{"formula": "tetragonal Sr4AsP2", "sg": "I-42d, no. 122", "xc": "r²SCAN+rVV10", "G-modulus [GPa]": 23.3, "Young's modulus [GPa]": 59.3, "lateral contraction ratio ν": 0.27, "density ρ [g cm⁻³]": 4.05, "bulk modulus (K) [GPa]": 43.7, "universal elastic anisotropy index": 0.56}
{"formula": "Co3Pt", "sg": "Pmmn", "xc": "DFT-r2SCAN", "G-modulus [GPa]": 96.6, "Young's modulus [GPa]": 254, "lateral contraction ratio ν": 0.32, "density ρ [g cm⁻³]": 12.9, "bulk modulus (K) [GPa]": 231, "universal elastic anisotropy index": 0.22}
{"formula": "monoclinic Rb2HgF5", "sg": "C2/c, no. 15", "xc": "DFT-r2SCAN", "G-modulus [GPa]": 8.2, "Young's modulus [GPa]": 22.4, "lateral contraction ratio ν": 0.38, "density ρ [g cm⁻³]": 4.74, "bulk modulus (K) [GPa]": 29.8, "universal elastic anisotropy index": 1.8}
{"formula": "orthorhombic La4SnSbO", "sg": "Cmcm, no. 63", "xc": "r²SCAN+rVV10", "G-modulus [GPa]": 32.3, "Young's modulus [GPa]": 82.5, "lateral contraction ratio ν": 0.28, "density ρ [g cm⁻³]": 6.61, "bulk modulus (K) [GPa]": 61.2, "universal elastic anisotropy index": 0.25}
{"formula": "WRh5", "sg": "Cmmm", "xc": "DFT-r2SCAN", "G-modulus [GPa]": 161, "Young's modulus [GPa]": 407, "lateral contraction ratio ν": 0.27, "density ρ [g cm⁻³]": 13.8, "bulk modulus (K) [GPa]": 290, "universal elastic anisotropy index": 0.32}
{"formula": "cubic Ba2CaCrO6", "sg": "Fm-3m, no. 225", "xc": "DFT-r2SCAN", "G-modulus [GPa]": 64.5, "Young's modulus [GPa]": 165, "lateral contraction ratio ν": 0.28, "density ρ [g cm⁻³]": 5.56, "bulk modulus (K) [GPa]": 125, "universal elastic anisotropy index": 0.08}
{"formula": "CaInGaF6", "sg": "P312", "xc": "DFT-r2SCAN", "G-modulus [GPa]": 8.8, "Young's modulus [GPa]": 24.1, "lateral contraction ratio ν": 0.38, "density ρ [g cm⁻³]": 3.59, "bulk modulus (K) [GPa]": 26.6, "universal elastic anisotropy index": 1.7}
{"formula": "orthorhombic RbMgAuSe2", "sg": "Cmme, no. 67", "xc": "r²SCAN+rVV10", "G-modulus [GPa]": 9.5, "Young's modulus [GPa]": 25.3, "lateral contraction ratio ν": 0.33, "density ρ [g cm⁻³]": 5.59, "bulk modulus (K) [GPa]": 25.3, "universal elastic anisotropy index": 1.9}
{"formula": "monoclinic Zn2NiIrO6", "sg": "P21/c, no. 14", "xc": "r²SCAN+U", "G-modulus [GPa]": 74.7, "Young's modulus [GPa]": 197, "lateral contraction ratio ν": 0.32, "density ρ [g cm⁻³]": 7.86, "bulk modulus (K) [GPa]": 178, "universal elastic anisotropy index": 0.09}
{"formula": "Rb2MoAs2O9", "sg": "P-1", "xc": "DFT-r2SCAN", "G-modulus [GPa]": 15.6, "Young's modulus [GPa]": 39.4, "lateral contraction ratio ν": 0.26, "density ρ [g cm⁻³]": 3.90, "bulk modulus (K) [GPa]": 25.0, "universal elastic anisotropy index": 1.4}
{"formula": "tetragonal TaAu3", "sg": "P4/mmm, no. 123", "xc": "DFT-r2SCAN", "G-modulus [GPa]": 41.7, "Young's modulus [GPa]": 116, "lateral contraction ratio ν": 0.39, "density ρ [g cm⁻³]": 18.4, "bulk modulus (K) [GPa]": 173, "universal elastic anisotropy index": 0.59}
{"formula": "VFePd6", "sg": "P4/mmm", "xc": "DFT-r2SCAN", "G-modulus [GPa]": 78.0, "Young's modulus [GPa]": 205, "lateral contraction ratio ν": 0.32, "density ρ [g cm⁻³]": 10.7, "bulk modulus (K) [GPa]": 187, "universal elastic anisotropy index": 0.98}
{"formula": "tetragonal Ca2Rh4ZnSn3", "sg": "P-4m2, no. 115", "xc": "DFT-r2SCAN", "G-modulus [GPa]": 24.5, "Young's modulus [GPa]": 68.4, "lateral contraction ratio ν": 0.39, "density ρ [g cm⁻³]": 7.40, "bulk modulus (K) [GPa]": 105, "universal elastic anisotropy index": 0.45}
{"formula": "orthorhombic La3Pd5Si", "sg": "Imma, no. 74", "xc": "DFT-r2SCAN", "G-modulus [GPa]": 26.0, "Young's modulus [GPa]": 71.3, "lateral contraction ratio ν": 0.37, "density ρ [g cm⁻³]": 8.56, "bulk modulus (K) [GPa]": 91.1, "universal elastic anisotropy index": 0.10}
{"formula": "La6P2OSe3", "sg": "C2/m", "xc": "r²SCAN+rVV10", "G-modulus [GPa]": 45.1, "Young's modulus [GPa]": 114, "lateral contraction ratio ν": 0.26, "density ρ [g cm⁻³]": 6.11, "bulk modulus (K) [GPa]": 79.5, "universal elastic anisotropy index": 1.2}
{"formula": "Zn3SnS2F6", "sg": "P-3m1", "xc": "DFT-r2SCAN", "G-modulus [GPa]": 24.9, "Young's modulus [GPa]": 63.0, "lateral contraction ratio ν": 0.27, "density ρ [g cm⁻³]": 4.52, "bulk modulus (K) [GPa]": 43.4, "universal elastic anisotropy index": 0.30}